* orthorhombic lead(II) zirconate, molybdenum on the zirconium site (Mo_Zr): r²SCAN (remark: the spin is unsure) μ_Mo in the PAW sphere at defect charge state q = -1 2.42 μB